DFT results

According to PET-OMAD-S (machine-learned potential), Al5AsP2Sb2 [Cm] has a Voigt–Reuss–Hill shear modulus of 34.78 GPa, a Hill-averaged Young's modulus of 88.58 GPa, an ω_max(Γ) of the simulation cell of 414.1 cm⁻¹, an energy per atom referenced to the Imm2 atomic arrangement of -7.590 meV/atom, a Poisson's ratio νH in the Hill approximation of 0.274 and a hardness (Vickers, empirical estimate) of 5.251 GPa. At the MACE-MPA-0 (machine-learned potential) level, HgNa2SSe3Si [Cm] shows a Voigt–Reuss–Hill shear modulus of 8.81 GPa, a Hill-averaged Young's modulus of 23.50 GPa, a Poisson's ratio νH in the Hill approximation of 0.334, a longitudinal sound speed in the polycrystalline material of 2.876 km s⁻¹, a vt (polycrystal) of 1.437 km s⁻¹ and a Debye temperature from elastic constants of 161.1 K.